ωB97M-V//ωB97X-D3(BJ) gives the gas-phase dissociation SiCl2(thf) → SiCl2 + THF (thf: tetrahydrofuran) (remark: not checked against measurements) a BDE(0 K) of 0.81 eV. HSE06 on r²SCAN geometries predicts that an O atom (bonded to 1 In and 3 Zn; 3.65 Å from the defect) at an O vacancy holding one H (charge -1; as H on metal; the missing O was bonded to 4 Zn; nearest metals Zn at 1.1 Å, Zn at 1.6 Å, Zn at 2.2 Å, Zn at 3.2 Å and Zn at 3.3 Å) in amorphous oxide with a metal composition of In:Ga:Zn = 1:1:4 (remark: such values missed their lab check; a learned potential made the glass; metals trap two of the electrons, and in HSE06 such forms are almost never as stable as charge +1; includes a lasting rearrangement of the glass) has an electric quadrupole coupling constant C_Q of the O-17 nucleus of 1.81 MHz. transition-state theory on optB88-vdW//r²SCAN+rVV10 predicts that the reaction MoCl5 → MoCl4* + Cl* at a full inhibitor layer of pyrrole (bound by pyrrole → C4H4N* + ½ H2; 4.7 per nm²), less one molecule per cell, on bare W(110) (1.48 nm² cell, gas at 10 Pa) (remark: not checked against measurements; from a constrained structure, not a true saddle; the product can fall back, so it assumes a further step that takes 1 s; with estimated vibrations) has a log10 of the net turnover frequency in s⁻¹ at 250 °C, neglecting competing reactions of 3.7, a log10 of the net turnover frequency in s⁻¹ at 400 °C, neglecting competing reactions of 0.0 and a log10 of the net turnover frequency in s⁻¹ at 550 °C, neglecting competing reactions of -2.5. HSE06 on r²SCAN geometries gives an O atom (bonded to 2 In and 1 Zn; 3.12 Å from the defect) at interstitial H (charge -1; as a hydroxyl; nearest metals In at 2.5 Å, In at 2.7 Å, Ga at 2.8 Å, In at 2.8 Å and In at 2.9 Å) in amorphous oxide with a metal composition of In:Ga:Zn = 2:2:1 (remark: such values missed their lab check; a learned potential made the glass; metals trap two of the electrons, and in HSE06 such forms are almost never as stable as charge +1) an electric quadrupole coupling constant C_Q of the O-17 nucleus of 6.18 MHz.